Calculated properties

compound & system & theory & remark & quadrupole coupling C_Q of ⁶⁷Zn [MHz] & field-gradient asymmetry η \\
\hline
In-Zn-O in the amorphous phase (In:Zn at. ratio 5:1) & Zn atom (bonded to 4 O; 3.82 Å from the defect) at interstitial H (charge -1; as H on metal; nearest metals Zn at 1.7 Å, In at 1.9 Å, In at 2.3 Å, In at 3.1 Å and In at 3.4 Å) & r2SCAN & such values missed their lab check; a learned potential made the glass; usually not the lowest form at this charge & 20.7 & 0.43 \\